{"formula": "interstitial H in amorphous In-Ga-Zn oxide (In:Ga:Zn = 2:1:2)", "case": "161-atom sample no. 1", "xc": "HISS", "remark": "a learned potential made the glass; not checked against measurements", "thermodynamic transition level (+1/-1) below EC (most favorable site per charge state, only hydride configurations at q = -1) [eV]": -0.77, "+1/-1 transition level depth below the conduction band edge, from the global-minimum site of each charge state [eV]": -0.51}
{"formula": "gas-phase dissociative electron attachment e⁻ + RhCp(CO)(CNMe) → RhCp(CNMe)⁻ + CO", "case": "CNMe: methyl isocyanide", "xc": "PBE0-D3(BJ)//ωB97X-D3(BJ)", "remark": "not checked against measurements", "0 K thermochemical threshold energy [eV]": 1.37}
{"formula": "substrate-free film of 12 cation planes cut parallel to (110) from a halite-type ZnO crystal (Fm-3m)", "case": "no adsorbates", "xc": "r²SCAN+rVV10", "remark": "the same calculation in HSE06 missed its lab check; the k-mesh can miss a band edge", "ionization energy from the bulk VBM averaged over both surfaces [eV]": 5.66}
{"formula": "C₂H₄ adsorbed on (110)-oriented, Al/Ni-terminated NiAl after prior adsorption of 6.4 Al(CH₃) per nm²", "case": "0.94 nm² of surface per periodic cell", "xc": "optB88-vdW//rev-vdW-DF2", "remark": "the same calculation in rev-vdW-DF2 missed its lab check on clean surfaces; it binds differently on the clean surface", "change in adsorbate binding energy from the clean surface (positive = weakened, negative = strengthened) [eV]": 0.23}
{"formula": "lithium monoboride", "sg": "P6₃/mmc, No. 194", "case": "r2SCAN-relaxed structure", "xc": "HSE06 + Boltzmann transport with a constant relaxation time", "remark": "the same calculation in r2SCAN missed its lab check on Hall coefficients for a constant mean free path; the lattice has imaginary phonons at 295 K in one or more functionals; the mean Hall coefficient's sign depends on the scattering that is assumed; so anisotropic that a polycrystal's value can lie far from the mean", "295 K ordinary Hall coeff. (low field, B along a, − for electrons, + for holes) [×10⁻¹⁰ m³/C]": 0.932, "weak-field ordinary Hall constant at 295 K for a c-axis field (positive if hole-like) [×10⁻¹⁰ m³/C]": 7.55, "ordinary RH at 295 K (low-field limit, directional average, negative if electron-like) [×10⁻¹⁰ m³/C]": 3.14}
{"formula": "the reaction HCHO* → HCO* + H* on Si-terminated Mo3Si(110)", "xc": "optB88-vdW//rev-vdW-DF2", "remark": "the same calculation in rev-vdW-DF2 missed its lab check", "activation energy (Ea) relative to the adsorbed reactant state [eV]": 0.60, "transition-state energy relative to the gas-phase reactant [eV]": -0.71}
{"formula": "amorphous multicomponent oxide with In, Ga and Zn cations in a mole ratio of 4:2:3", "case": "Ga atom (bonded to 5 O at 1.86 to 2.00 Å), pristine, quenched model 4", "xc": "HSE06 on r²SCAN geometries", "remark": "such values missed their lab check; a learned potential made the glass", "⁷¹Ga C_Q [MHz]": 7.7}
{"formula": "clean copper (111) surface", "case": "reaction [C5H4N]* + Ru(tmm)(CO)3 → [C5H4N]Ru(tmm)(CO)2* + CO (Ru(tmm)(CO)3 = tricarbonyl(trimethylenemethane)ruthenium) at a full inhibitor layer of pyridine (bound by pyridine → C5H4N* + ½ H2; 4.7 per nm²), less one molecule per cell,, 1.48 nm² supercell, gas pressure 10 Pa", "xc": "transition-state theory on optB88-vdW//r²SCAN+rVV10", "remark": "not checked against measurements; from a constrained structure, not a true saddle; the final products' energy is unknown; with estimated vibrations", "log₁₀ of the net reaction rate per surface site (s⁻¹) at 150 °C, side reactions ignored": -29.6, "log₁₀ of the net reaction rate per surface site (s⁻¹) at 250 °C, side reactions ignored": -24.1, "log₁₀ of the net reaction rate per surface site (s⁻¹) at 350 °C, side reactions ignored": -20.3}
{"formula": "Ca-substituted polar orthorhombic Hf₀.₅Zr₀.₅O₂ with Ca on 6.25% of cation sites and 3.12% of the O sites vacant to compensate it", "case": "zero external stress, single Hf₁₅Zr₁₅Ca₂O₆₂ SQS cell, concerted ferroelectric switching via tetragonal geometry", "xc": "LDA", "remark": "the same calculation in r2SCAN+rVV10 missed its lab check; the tetragonal structure is distorted; real films switch at far lower fields", "intrinsic coercive field from max. dE/dP along the path, forward switching [MV/cm]": 15.7, "intrinsic coercive field from the maximum slope of the switching path, backward [MV/cm]": 10.7}
{"formula": "gallium(III) arsenide", "sg": "F4̄3m, No. 216", "case": "As primary knock-on atom (PKA), 144-atom simulation box at 0 K, individual trajectory at recoil energy 24.8 eV, 4 bonded Ga neighbours, impulse along [-0.08 -1 -0.75] at 33° to the direction towards one of them, As atom 4.0 Å forward along the recoil axis and 0.6 Å off it", "xc": "HSE06 on r²SCAN geometries", "remark": "not checked against measurements", "stored energy of the relaxed damage [eV]": 8.34}
{"formula": "Si0.5Ge0.5(100)-(2×1), with one Cl on each dimer atom", "case": "etch step (*Si)GeCl3 → *SiCl + GeCl2(g) (GeCl2 leaving; once the site has reacted with 2 HCl), at the Ge that starts bonded to Cl at 2.15, Cl at 2.16, Cl at 2.16 and Si at 2.45 Å, whose 2.16 Å bond breaks, whose 2.45 Å bond breaks, 1.22 nm² cell", "xc": "r²SCAN+rVV10", "remark": "this method missed its lab check on barriers; includes the strain of a crowded layer; one random arrangement of the alloy", "activation energy [eV]": 0.86}
{"formula": "the reaction CHNH* → HCN* + H* on Mo/Si-terminated tetragonal MoSi2(110)", "xc": "harmonic transition-state theory on optB88-vdW//rev-vdW-DF2", "remark": "the same calculation in rev-vdW-DF2 missed its lab check on barriers", "base-10 logarithm of the forward reaction rate constant in s⁻¹ at 200 °C": 0.6, "base-10 logarithm of the forward reaction rate constant in s⁻¹ at 300 °C": 2.9, "base-10 logarithm of the forward reaction rate constant in s⁻¹ at 400 °C": 4.5, "log10(k_rev/s⁻¹) at 300 °C, per site at unit coverages": 3.4}
{"formula": "ligand dissociation (Al(CH₃CH(CH₂)CH₃)3F* → Al(CH₃CH(CH₂)CH₃)2F* + CH₃CH(CH₂)CH₃*) on the Al termination of RuAl(100)", "xc": "rev-vdW-DF2", "remark": "this method puts whole depositions too far uphill", "reaction energy for separately adsorbed reactants and products [eV]": -0.32}
{"formula": "tungsten interstitial in amorphous W₃₆Si₁₄N₅₀", "case": "initial guess: largest voids, structure relaxed, mean across sites", "xc": "r2SCAN", "remark": "this method missed its lab check; a learned potential made the glass; the glass settled further at some sites; other atoms move most in some hops; single hops understate the barrier to diffusion", "migration barrier of the lowest-energy single hop, relative to its starting site [eV]": 1.89, "E_sol(TS) of the lowest-barrier hop, ref. bulk W [eV]": 2.27}
{"formula": "V_O + 2 F near the a-SiO₂/a-InGaZnO₄ interface", "case": "d_int = 0.8 Å (in a-InGaZnO₄, from interface #1)", "xc": "HSE06", "remark": "one site in one model; a lower structure may be missing; includes a wider rearrangement of the stack; not checked against measurements", "Eb (positive = bound) vs. 2 isolated interstitial F atoms 3.8 Å into a-SiO₂, EF at the VBM of a-InGaZnO₄ [eV]": 3.21}
{"formula": "4H-SiC", "sg": "P63mc", "case": "O on C's site, 4H polytype, hexagonal (h) C site, neutral, O relaxed off the site, 1e20 defects/cm³", "xc": "PBEsol (partly with r²SCAN force constants) + T-matrix and Boltzmann transport", "remark": "the same calculation in r2SCAN missed its lab check; from a small supercell, whose images affect the defect strongly", "avg. phonon-defect scattering rate (ΔIFC only, f = 2 THz) [ns⁻¹]": 1.0, "avg. phonon-defect scattering rate (ΔIFC only, f = 3 THz) [ns⁻¹]": 7.9, "avg. phonon-defect scattering rate (ΔIFC only, f = 4 THz) [ns⁻¹]": 63, "avg. phonon-defect scattering rate (ΔIFC only, f = 6 THz) [ns⁻¹]": 170, "avg. phonon-defect scattering rate (ΔIFC only, f = 8 THz) [ns⁻¹]": 110, "avg. phonon-defect scattering rate (ΔIFC only, f = 12 THz) [ns⁻¹]": 110}
{"formula": "reaction [Zn(H₂O)₆]²⁺ + C₃H₃N₂⁻ ⇌ [Zn(C₃H₄N₂)(OH)(H₂O)₃]⁺ + 2 H₂O in aqueous solution", "case": "ligand, in any protonation state: pyrazole", "xc": "PBE0-D3(BJ)/SMD//B3LYP-D4 with 12 explicit outer waters", "remark": "the same calculation in ωB97M-V/SMD missed its lab check; the method's mean absolute error on like measurements is 2.2 log units", "log10 K_assoc at T = 25 °C": 10.2}
{"formula": "α-quartz SiO2", "sg": "P3221", "case": "Sn on Si's site next to interstitial H, charge 0, spin 1/2, about C1 symmetry, nucleus: Si with 4 O at 1.59 to 1.62 Å, 3.3 Å from the atom with the most spin", "xc": "r²SCAN on HSE06 geometries", "remark": "the isotropic part lacks core polarization", "²⁹Si a_iso [MHz]": -9.48, "²⁹Si anisotropic hyperfine parameter b (with A∥ = a + 2b) [MHz]": -1.49}
{"formula": "Co adatom on free-standing monolayer 2H-WSe₂", "xc": "HSE06", "remark": "not checked against measurements", "binding energy of the free neutral atom to the sheet (positive if bound) [eV]": 0.62}
{"formula": "gas-phase ion-pair formation e⁻ + TiCl3(OtBu) → TiCl3⁻ + OtBu⁺ (rearranged) + e⁻", "xc": "PBE0-D3(BJ)//ωB97X-D3(BJ)", "remark": "not checked against measurements", "0 K thermochemical threshold energy [eV]": 7.97}
{"formula": "gas-phase reaction La(dmae)3 → La(dmae)2 + dmae", "case": "dmae: 2-dimethylaminoethoxo", "xc": "PBE0-D3(BJ)", "La-O bond distance to the departing ligand in the reactant complex [Å]": 2.248, "La-N bond distance to the departing ligand in the reactant complex [Å]": 2.829, "summed Wiberg-Mayer bond order to the departing ligand": 0.98, "q_Bader(LG), reactant (LG = leaving group) [e]": -0.73, "vertical electronic dissociation energy (unrelaxed fragments) [kJ/mol]": 537}
{"formula": "Sn_Se in free-standing monolayer 1T-PtSe₂", "xc": "dielectric-dependent range-separated hybrid r²SCAN", "remark": "such values missed their lab check", "charge-state transition level (+/0) referenced to the VBM [eV]": 0.62, "charge-state transition level (+/0) under the CBM [eV]": 1.85, "(+1/0) transition level referenced to vacuum [eV]": -5.82, "charge-state transition level (0/-) referenced to the VBM [eV]": 1.43, "charge-state transition level (0/-) under the CBM [eV]": 1.04, "(0/-1) transition level referenced to vacuum [eV]": -5.01}
{"formula": "H on O's site in a stack of amorphous Al₂O₃ between Mo(110) electrodes", "case": "at interface 1, 0.9 Å away from the last atomic plane of the electrode, bonded to 1×Al and 3×Mo, 8.9×10¹³ cm⁻²", "xc": "HSE06", "remark": "one site in one model; the defect moves or rebonds away from this site", "number of electrons transferred from the defect to the electrode (Bader)": 0.52, "Bader partial charge of H [e]": -0.51}
{"formula": "the aqueous cleavage of the Si-N bond of Si(NH2)3-NH2 (a cluster model of silicon nitride) by water (helped by NH3)", "case": "3 further explicit waters, etchant at 1 mol/L, associative path", "xc": "r²SCAN-D4/SMD//B3LYP-D4", "remark": "this method missed its lab check; the change with temperature is unreliable; ωB97M-V's Si-N barriers are far below those from measured etch rates", "log10 of the Eyring rate constant per bond (s⁻¹) at 80 °C and 1 M etchant": 3.4}